DFT results

r2SCAN+rVV10 run on F4GeSn (P2_1) finished: E_form = -2.3 eV/atom
r2SCAN+rVV10 run on FLaO12Rb2Sb4 (C2/m) finished: E_form = -2.1 eV/atom
r²SCAN run on GeMn5 (Cmmm) finished: E_form = -0.1 eV/atom
r²SCAN run on Ba2LaO12Ru2SrTa2 (P4_2/nnm) finished: E_form = -2.8 eV/atom
r²SCAN run on GeO4PdRb2 (P4_2/n) finished: E_form = -1.5 eV/atom
r2SCAN+rVV10 run on AgCd (Pm-3m) finished: E_form = -0.1 eV/atom; vs observed: formation enthalpy = -10.9 kJ/mol, or -0.0565 eV/atom (298 K)
HSE06 run on Co2O4Sr (Pmmn) finished: E_form = -1.8 eV/atom
r2SCANh run on B15Cu16PS16Se16 (P1) finished: E_form = -0.3 eV/atom
r²SCAN run on CdO2Rb2 (Cm), spin-unpolarized finished: E_form = -1.0 eV/atom
HSEsol run on CuI12K5Pb3 (P1) finished: E_form = -1.1 eV/atom
HSE06+D3 run on InSe3Si (P-31m) finished: E_form = -0.6 eV/atom
r²SCAN run on BCLa2 (C2/m) finished: E_form = -0.4 eV/atom
r²SCAN run on Ca4Ge6Ir7 (Im-3m) finished: E_form = -0.7 eV/atom
PBEsol run on Au4HfK2Y (P4/mmm) finished: E_form = -0.4 eV/atom
r2SCAN+rVV10 run on CdI4Pb (P2_1/c) finished: E_form = -0.7 eV/atom
r2SCAN+rVV10 run on Ta2PtS6 (Cc) finished: E_form = -1.0 eV/atom